| compound | case | functional | remark | ¹⁷O QCC (C_Q) [MHz] |
|---|---|---|---|---|
| amorphous InGaZnO4 of low density (5.53 g/cm³) | O atom (bonded to 4 Zn at 1.87 to 2.02 Å), defect-free, quenched sample 5 | r²SCAN with semicore states | such values missed their lab check; a learned potential made the glass | 2.15 |